Formula, System, Theory, Remark, Indium-115 quadrupolar coupling C_Q [MHz], Asymmetry parameter of the nuclear quadrupole interaction
amorphous oxide with a metal composition of In:Ga:Zn = 3:1:1, "In atom (bonded to 4 O; to 5 O without the defect; 2.41 Å from the defect) at an O vacancy with one H 2.2 Å away (charge -1; as H on metal; the missing O was bonded to 2 In and 1 Zn; the metals nearest to the vacant site are In at 1.6 Å, Zn at 1.7 Å, In at 2.4 Å, Ga at 3.3 Å and In at 3.5 Å)", DFT (r2SCAN), "such values missed their lab check, which had only other elements; a learned potential made the glass; it may ionize in a larger cell; metals trap two of the electrons, and in HSE06 such forms are almost never as stable as charge +1", 362, 0.33
amorphous indium-zinc oxide (5:1 In:Zn), "In atom (with a share of the trapped electrons; neighbours O at 2.10, 2.19 and 2.26 Å; nearest metal In at 3.26 Å; 1.86 Å from the defect) at an O vacancy (charge 0; the missing O was bonded to 4 In; nearest metals In at 1.9 Å, In at 2.3 Å, In at 2.5 Å, In at 2.7 Å and Zn at 3.1 Å)", LAK on r²SCAN geometries, "such values missed their lab check, which had only other elements; a learned potential made the glass; it may ionize in a larger cell", -275, 0.30